Simulation summary

| crystal | case | method | remark | result |
|---|---|---|---|---|
| reaction TiCp(NH)Cl2* → TiCpNCl2* + H* on N/Ti-terminated TiN(100) | - | harmonic transition-state theory on RPBE//rev-vdW-DF2 | - | log10 kf(200 °C) in s⁻¹ 2.7; log10 kf(300 °C) in s⁻¹ 4.5; log10 kf(400 °C) in s⁻¹ 5.7; log10 of the backward rate constant in site⁻¹ s⁻¹ at 300 °C and unit coverages 7.4 |
| amorphous In-Ga-Zn oxide (In:Ga:Zn = 3:1:2) | Zn atom (bonded to 4 O; 3.44 Å from the defect) at interstitial H (charge +1; as a hydroxyl; nearest metals In at 2.6 Å, In at 2.6 Å, In at 2.7 Å, In at 3.1 Å and In at 3.3 Å) | HSE06 on r²SCAN geometries | such values missed their lab check; a learned potential made the glass | ⁶⁷Zn quadrupole coupling constant (C_Q) 18.5 MHz |